Computed values

formula, system, theory, remark, result
reaction Mo((CH3)3CN)2(N(CH3)2)2* → Mo(CH3C(CH2)(CH3)N)((CH3)3CN)(N(CH3)2)2* + H* on Mo(110) precovered with 3.4 N(CH3)2 per nm², periodic surface cell of 1.75 square nanometres, rev-vdW-DF2, "this method missed its lab check on clean surfaces' barriers; the layer rearranges into a higher form than its reference, and a lower one may exist", Ea from the adsorbed reactant 0.85 eV; TS energy vs. gas-phase reactant 0.32 eV
dissociation step *Si(CH3)2(OH) → *Si(CH3)2 + *OH on the (0001) facet of Ru, -, rev-vdW-DF2, this method missed its lab check, Ea from the adsorbed reactant 0.74 eV